tetragonal LaRu2Ga2B (space group P4/mmm, no. 123) was studied in HISS, where its average DOS within approximately ±0.4 eV of the Fermi level equals 0.225 states/eV per atom.
a trigonal Co2Ni7(11-20) slab (space group P-31m, no. 162) (8.5 Å film) was studied in HSE06 hybrid DFT (remark: doubtful: it includes the strain energy of another functional's geometry), where its γ_surf equals 1.82 J/m².
Within PET-MAD-S 1.6 (machine-learned potential), Mg2Y3Ag (space group P4/mmm) is found to have a formation energy of -0.19 eV/atom.
A neutral H interstitial in Sr5Sn3 (space group Fmmm) (32-atom cell, Sn-rich) was studied in r2SCAN meta-GGA, where its ΔEf equals -0.81 eV.